DFT results

ZrSn2Se6 (R-3) was studied in r²SCAN+D3(BJ), where its volume equals 26.5 Å³/atom.
Within DFT (r2SCAN), CaZrO3 (#148) is found to have a mean electron mass of 1.95 m_e.